First-principles data

PtPI [P3m1], two-dimensional crystal, 1-layer slab by DFT-LDA (remark: doubtful) => ionization energy 4.47 eV
rock-salt PbTe [Fm-3m], (001) surface, 16.1 Å film by PW91 => ionization energy 4.41 eV; vs experiment: PbTe (Fm-3m): ionisation energy = 5 eV (sum of gap and electron affinity)